Simulation summary

Compound; Symmetry; System; Functional; Result; measured
La2Pt4ZnSi3; P-4m2; (112) surface; DFT (r2SCAN); adsorption energy of whole H2S in r2SCAN -0.67 eV; -
W2C; Pbcn; (111) surface; DFT (PBEsol); work function 4.3 eV; W2C (phase not stated): work function = 4.58 eV (thermionic emission)
orthorhombic Ca₄Mn₂O₇; Cmce, #64; -; DFT (r2SCAN); "density 3.96 g/cm³; energy above competing phases 11 meV/atom; cohesive energy 5.49 eV/atom"; -
tetragonal V₅Si₄; P4₁2₁2, #92; -; DFT (PBEsol); "density 5.23 g/cm³; energy above competing phases 95 meV/atom; states at Fermi level 0.93 per eV per atom"; -
monoclinic Zn₁₆TeSe₁₅; Cm, #8; -; r²SCANh; "density 5.30 g/cm³; energy above competing phases 9 meV/atom"; -
hexagonal Zr₅Ru₁₉P₁₂ (101̄0) surface; P6̄2m, #189; -; DFT (r2SCAN); adsorption energy of H by r2SCAN -1.25 eV; -
CuAsTe; C2/m; -; r²SCAN+rVV10; "density 5.98 g/cm³; energy above competing phases 95 meV/atom; cohesive energy 3.18 eV/atom; states at Fermi level 0.19 per eV per atom"; -
monoclinic PdRh₂Se₄; C2/m, #12; -; DFT (r2SCAN); "shear modulus 30 GPa; Young's modulus 80 GPa"; -